DFT results

ordered Sn2.25Si0.75O4 (C222, no. 21), -3% biaxial strain in the (001) plane
functional: PBEsol
hole mass (harmonic mean over directions): 1.195 m_e
energy relative to the unstrained cell: 16.17 meV/atom
mean in-plane stress, positive in tension: -6.413 GPa

CSi9 (I-4, no. 82)
functional: PBE
hole mass (harmonic mean over directions): 0.329 m_e
shear modulus (Hill average): 73.45 GPa
Young's modulus (Hill average): 178.2 GPa
elastic constant C11: 187.1 GPa
elastic constant C12: 54.05 GPa

AgYSe2 (P2_12_12_1, no. 19)
functional: r²SCAN
hole mass (harmonic mean over directions): 0.562 m_e

silver metaphosphate (AgPO3) (Fd-3m, no. 227)
functional: r²SCAN
remark: doubtful
hole mass (harmonic mean over directions): 1.642 m_e

ScPb2SbO6 (Imm2), -2.4% biaxial strain in the (100) plane, other dimensions held
functional: PBE
hole mass (harmonic mean over directions): 0.609 m_e
energy relative to the unstrained cell: 14.37 meV/atom
mean in-plane stress, positive in tension: -7.175 GPa

Si5Ge3 (P-43m), -2.4% biaxial strain in the (111) plane
functional: GLLB-SC
hole mass (harmonic mean over directions): 0.200 m_e

Al2GaInO6 (Cm, no. 8), +1.5% biaxial strain in the (100) plane
functional: PBE+D3(BJ)
remark: doubtful
hole mass (harmonic mean over directions): 3.132 m_e

high quartz (silicon dioxide), +0.5% uniaxial strain along [1-100]
functional: PBE
remark: doubtful
hole mass (harmonic mean over directions): 3.056 m_e

antimony selenoiodide (SbSeI) (Pnma, no. 62), +0.5% uniaxial strain along [100]
functional: PBEsol+D3(BJ)
remark: doubtful
hole mass (harmonic mean over directions): 0.604 m_e

Cs2LiInCl6 (P4/mmm)
functional: PBE
hole mass (harmonic mean over directions): 1.855 m_e

ZrSr2GeO6 (Fm-3m, no. 225)
functional: PBE
remark: doubtful
hole mass (harmonic mean over directions): 1.232 m_e

BiTa3N4O4 (Cm, no. 8)
functional: PBEsol
remark: doubtful
hole mass (harmonic mean over directions): 1.299 m_e

calcium hydride iodide (CaHI), 2D sheet
functional: r²SCAN+D3(BJ)-ATM+SOC
remark: doubtful
hole mass (harmonic mean over directions): 0.978 m_e

ordered W0.5Mo0.5S2 (Pmma, no. 51), at 1 GPa
functional: PBE+D3(BJ)
hole mass (harmonic mean over directions): 0.651 m_e

ordered Mg0.4Hg0.6Te (Imm2, no. 44), +0.75% shear strain between [100] and [010]
functional: PBEsol
hole mass (harmonic mean over directions): 0.103 m_e
energy relative to the unstrained cell: 0.046 meV/atom
shear stress: 0.057 GPa

Mo3WS5Se3 (Cm, no. 8), +2.4% biaxial strain in the (100) plane
functional: r²SCAN+D3(BJ)-ATM
hole mass (harmonic mean over directions): 0.646 m_e

ZrSi5N8 (I-4, no. 82)
functional: LDA
remark: doubtful
hole mass (harmonic mean over directions): 1.604 m_e

SnGeSiN4 (Pm, no. 6)
functional: GLLB-SC
remark: doubtful
hole mass (harmonic mean over directions): 1.790 m_e

Ga3AlAs4 (Amm2)
functional: LDA
hole mass (harmonic mean over directions): 0.105 m_e

GeSi5N8 (I-4), +1.5% biaxial strain in the (100) plane
functional: r²SCAN
remark: doubtful
hole mass (harmonic mean over directions): 1.373 m_e

BiGaO4 (P3_121, no. 152)
functional: LDA
remark: doubtful
hole mass (harmonic mean over directions): 5.123 m_e

stannite Cu2CdSiTe4 (I-42m)
functional: PBEsol
hole mass (harmonic mean over directions): 0.121 m_e

zinc metasilicate (ZnSiO3) (Pmn2_1, no. 31)
functional: r²SCAN
remark: doubtful
hole mass (harmonic mean over directions): 2.461 m_e

CdZnP2S6 (C2), +2% biaxial strain in the (001) plane, other dimensions held
functional: PBE+D3(BJ)
remark: doubtful
hole mass (harmonic mean over directions): 0.899 m_e

Ti2ZrPb3O9 (Cmmm, no. 65)
functional: LDA
remark: doubtful
hole mass (harmonic mean over directions): 0.482 m_e

Zr2HfCa3O9 (Cmmm, no. 65)
functional: PBEsol
remark: doubtful
hole mass (harmonic mean over directions): 1.329 m_e

ZrSi3O8 (Fmm2, no. 42), -3% uniaxial strain along [001], other dimensions held
functional: PBE
remark: doubtful
hole mass (harmonic mean over directions): 2.056 m_e
energy relative to the unstrained cell: 7.695 meV/atom

CABB double perovskite
functional: SCAN
hole mass (harmonic mean over directions): 0.363 m_e

titania (TiO2) (Fm-3m, no. 225), on the lattice of HfO2
functional: PBE+rVV10L
hole mass (harmonic mean over directions): 0.578 m_e
experimental value: unstrained TiO2 (anatase, I41/amd): hole mass 0.8 m_e (298 K)

Al2O3 (R3m), +2.4% uniaxial strain along [0001]
functional: PBE+D4
hole mass (harmonic mean over directions): 0.772 m_e
energy relative to the unstrained cell: 5.795 meV/atom
uniaxial stress, positive in tension: 8.378 GPa

ScCsI4 (Cmmm, no. 65)
functional: r²SCAN
remark: doubtful
hole mass (harmonic mean over directions): 0.920 m_e

Hf2LaKO6 (P4/mmm, no. 123)
functional: PBEsol+D3(BJ)-ATM
remark: doubtful
hole mass (harmonic mean over directions): 1.591 m_e